Calculated properties

Crystal & Method & Valence offset (film less substrate) [eV] & Conduction offset (film less substrate) [eV] \\
\hline
cubic ScPtSb (110)/monoclinic As₂Se₃ (010) & r²SCAN+rVV10 with HSE06 band edges & 1.29 & 0.106 \\
trigonal BaMg₂As₂ (0001)/tetragonal AgAlS₂ (110) & r²SCAN+rVV10 with HSE06 band edges & 0.933 & -0.685 \\
tetragonal CuAlS₂ (110)/trigonal Mg₃Nb₆O₁₁ (11-20) & r²SCAN+rVV10 with HSE06 band edges & -1.05 & 0.907 \\
R-3m MgCN2(01-12) on Pnma SrCaSn(100) & r²SCAN+rVV10 with HSE06 band edges & -3.73 & 0.681 \\
tetragonal NaMgAs (101)/rhombohedral perovskite CsGeI₃ (11-20), lattice match 2 & r²SCAN+rVV10 with HSE06 band edges & 1.02 & 1.70 \\
P41212 TeO2(100) on Fd-3m MgSc2S4(100) & r²SCAN+rVV10 with HSE06 band edges & -0.388 & 1.13 \\
R-3m Sb2Te3(0001) on R-3m UO2F2(0001) & r²SCAN+rVV10 with HSE06 band edges & 3.48 & -0.620 \\
orthorhombic SrZrO₃ (010)/cubic GaAs (100), lattice match 2 & r²SCAN+rVV10 with HSE06 band edges & -2.81 & 1.18 \\